DFT results

- monoclinic VNbSn₂O₈F₂ [Cm]: HSE12s computed bandgap energy 5.20 eV
- orthorhombic Ag₂SiO₃ (silver metasilicate) [P2₁2₁2₁], +1.6% strain applied along the [010] axis: hybrid DFT (HSE06) computed bandgap energy 2.11 eV
- orthorhombic ZrCu₂Cs₂Te₄ [C222]: revM11 computed bandgap energy 6.24 eV
- monoclinic Ga₃In₂Sb₅ [Cm]: vdW-DF2 computed bandgap energy 0.00 eV; vs measured: Ga0.6In0.4Sb (alloy, F-43m): band gap = 0.4 eV (polycrystal, 300 K, electrical and optical)
- monoclinic Pt₅Yb [Cm], +1% biaxial strain parallel to (001): DFT (PBEsol) computed bandgap energy 0.00 eV
- monoclinic PbSnFe₁₀ [C2/m]: PBEsol+DMFT computed bandgap energy 0.00 eV
- trigonal Sn₃In₃Cu₄ [P3m1]: OFR2 computed bandgap energy 0.00 eV
- tetragonal strontium hafnate [I4/mcm], external pressure of 3 GPa: DFT (LDA) computed bandgap energy 4.01 eV; vs measured: SrHfO3 (cubic perovskite, Pm-3m) at ambient pressure: band gap = 6.1 eV